DFT results

Compound, Symmetry, Method, Mass per unit volume [g/cm³], Formation energy with respect to competing phases [meV atom⁻¹], Atomisation energy per atom [eV per atom], Density of states at the Fermi energy [per eV per atom]
Zr₂Fe₃Ni, No. 166, r2SCAN, 7.80, 50, 5.22, 0.65
Bi2Hf4N3, P-3m1, r2SCAN, 12.63, 63, 6.20, 0.33